Compound & Symmetry & Case & Functional & Remark & Result \\
\hline
LuInOSe2 & P4/nmm & - & MACE-MPA-0 (machine-learned potential) & without LO-TO splitting & ω$_{max}$(Γ) 455 cm⁻¹ \\
Ta$_{3}$Pb & No. 121 & -3% isotropic strain within the (110) plane & DFT (PBEsol) & - & density of states N(E) averaged over approximately E$_{F}$ ± 0.4 eV 0.706 states/eV per atom; strain energy 27.78 meV/atom; average in-plane stress (tensile positive) -4.245 GPa \\